Computed values

At the DFT (r2SCAN) level, Cs3Cu2HgF9 [P-3m1] shows an E_form of -2.26 eV atom⁻¹.
According to DFT (r2SCAN), KLiTiS3 [C2/c] has an E_form of -1.58 eV atom⁻¹.
According to DFT (r2SCAN), Zr6CON2 [R3] has an E_form of -1.57 eV atom⁻¹.
At the DFT (r2SCAN) level, BaCuCrSe3 [P21/m] shows an E_form of -1.19 eV atom⁻¹.
At the r²SCAN+rVV10 level, Ba2ZnTeSe5 [Cmc21] shows an E_form of -1.26 eV atom⁻¹.
According to r²SCAN+rVV10, Mg2GeSe4 [I-42m] has an E_form of -0.93 eV atom⁻¹.
At the r²SCAN+rVV10 level, C16H10FNOS [P-1] shows an E_form of -0.04 eV atom⁻¹.
According to DFT (r2SCAN), LuRh3 [Pm-3m] has an E_form of -0.58 eV atom⁻¹.